First-principles data

HSE06 on r²SCAN geometries predicts that the metal atom (of those within 4 Å) whose 1s level changes most at an O vacancy (charge +2) in a-InGaZnO (In:Ga:Zn = 4:2:3) (remark: such values missed their lab check; a learned potential made the glass; some sites aren't minima in HSE06; some sites include a lasting rearrangement of the glass) has a size of the quadrupole coupling C_Q of ⁶⁷Zn (mean over 11 sites where that is Zn) of 36.1 MHz, a size of the quadrupole coupling C_Q of ⁶⁷Zn (lowest of 11 sites where that is Zn) of 12.6 MHz, a size of the quadrupole coupling C_Q of ⁶⁷Zn (highest of 11 sites where that is Zn) of 60.0 MHz, a scatter (1σ) of the size of the quadrupole coupling C_Q of ⁶⁷Zn (over 11 sites where that is Zn) of 15.3 MHz, a size of the quadrupole coupling C_Q of ⁶⁷Zn (mean over the 3 sites where it's bonded to 3 O) of 54.8 MHz and a size of the quadrupole coupling C_Q of ⁶⁷Zn (mean over the 8 sites where it's bonded to 4 O) of 29.1 MHz. HSE06 on r²SCAN geometries gives the nearest metal to an H on metal at interstitial H (charge -1) in a-InGaZnO (In:Ga:Zn = 2:1:3) (remark: such values missed their lab check; a learned potential made the glass; some sites aren't minima in HSE06; most sites probably have a lower form) a size of the quadrupole coupling C_Q of ⁶⁷Zn (mean over 4 sites where that is Zn) of 25.6 MHz, a size of the quadrupole coupling C_Q of ⁶⁷Zn (lowest of 4 sites where that is Zn) of 16.8 MHz, a size of the quadrupole coupling C_Q of ⁶⁷Zn (highest of 4 sites where that is Zn) of 39.2 MHz and a scatter (1σ) of the size of the quadrupole coupling C_Q of ⁶⁷Zn (over 4 sites where that is Zn) of 9.8 MHz. r²SCAN predicts that a metal with a share of the trapped electrons at an O vacancy (charge 0) in a-InGaZnO (In:Ga:Zn = 2:1:1) (remark: such values missed their lab check; a learned potential made the glass; some sites may ionize in a larger cell) has a size of the quadrupole coupling C_Q of ⁶⁷Zn (mean over 5 sites where that is Zn) of 23.7 MHz, a size of the quadrupole coupling C_Q of ⁶⁷Zn (lowest of 5 sites where that is Zn) of 14.6 MHz, a size of the quadrupole coupling C_Q of ⁶⁷Zn (highest of 5 sites where that is Zn) of 44.8 MHz, a scatter (1σ) of the size of the quadrupole coupling C_Q of ⁶⁷Zn (over 5 sites where that is Zn) of 12.3 MHz, a size of the quadrupole coupling C_Q of ⁷¹Ga (mean over 16 sites where that is Ga) of 18.5 MHz and a size of the quadrupole coupling C_Q of ⁷¹Ga (lowest of 16 sites where that is Ga) of 11.7 MHz. HSE06 on r²SCAN geometries predicts that a metal with a share of the trapped electrons at an O vacancy (charge 0) in Ga-Zn-O in the amorphous phase (Ga:Zn at. ratio 1:1) (remark: such values missed their lab check; a learned potential made the glass) has a size of the quadrupole coupling C_Q of ⁶⁷Zn (mean over 5 sites where that is Zn) of 19.4 MHz, a size of the quadrupole coupling C_Q of ⁶⁷Zn (lowest of 5 sites where that is Zn) of 16.3 MHz, a size of the quadrupole coupling C_Q of ⁶⁷Zn (highest of 5 sites where that is Zn) of 20.9 MHz, a scatter (1σ) of the size of the quadrupole coupling C_Q of ⁶⁷Zn (over 5 sites where that is Zn) of 1.9 MHz, a size of the quadrupole coupling C_Q of ⁷¹Ga (mean over 10 sites where that is Ga) of 22.7 MHz and a size of the quadrupole coupling C_Q of ⁷¹Ga (lowest of 10 sites where that is Ga) of 12.3 MHz. r²SCAN predicts that a metal with a share of the trapped electrons at an O vacancy holding one H (charge -1; with two electrons trapped on metals) in reduced-density amorphous InGaZnO4 (ρ = 5.53 g cm⁻³) (remark: such values missed their lab check; a learned potential made the glass; some sites may ionize in a larger cell; some sites aren't minima in HSE06; some sites include a lasting rearrangement of the glass; most sites are probably less stable than at charge +1) has a size of the quadrupole coupling C_Q of ⁶⁷Zn (mean over 10 sites where that is Zn) of 33.2 MHz, a size of the quadrupole coupling C_Q of ⁶⁷Zn (lowest of 10 sites where that is Zn) of 17.5 MHz, a size of the quadrupole coupling C_Q of ⁶⁷Zn (highest of 10 sites where that is Zn) of 50.0 MHz and a scatter (1σ) of the size of the quadrupole coupling C_Q of ⁶⁷Zn (over 10 sites where that is Zn) of 10.0 MHz. LAK on r²SCAN geometries predicts that a metal with a share of the trapped electrons at interstitial H (charge -1; with two electrons trapped on metals) in a-InGaZnO (In:Ga:Zn = 5:1:6) (remark: such values missed their lab check; a learned potential made the glass; most sites may ionize in a larger cell; some sites aren't minima in HSE06; most sites include a lasting rearrangement of the glass; most sites are probably less stable than at charge +1) has a size of the quadrupole coupling C_Q of ⁶⁷Zn (mean over 7 sites where that is Zn) of 16.1 MHz, a size of the quadrupole coupling C_Q of ⁶⁷Zn (lowest of 7 sites where that is Zn) of 10.1 MHz, a size of the quadrupole coupling C_Q of ⁶⁷Zn (highest of 7 sites where that is Zn) of 23.7 MHz and a scatter (1σ) of the size of the quadrupole coupling C_Q of ⁶⁷Zn (over 7 sites where that is Zn) of 4.9 MHz. HSE06 on r²SCAN geometries predicts that a metal with a share of the trapped electrons at an O vacancy (charge 0) in a-InGaZnO (In:Ga:Zn = 1:1:2) (remark: such values missed their lab check; a learned potential made the glass; some sites may ionize in a larger cell; most sites include a lasting rearrangement of the glass) has a size of the quadrupole coupling C_Q of ⁶⁷Zn (mean over 5 sites where that is Zn) of 22.5 MHz, a size of the quadrupole coupling C_Q of ⁶⁷Zn (lowest of 5 sites where that is Zn) of 9.0 MHz, a size of the quadrupole coupling C_Q of ⁶⁷Zn (highest of 5 sites where that is Zn) of 40.0 MHz and a scatter (1σ) of the size of the quadrupole coupling C_Q of ⁶⁷Zn (over 5 sites where that is Zn) of 15.2 MHz.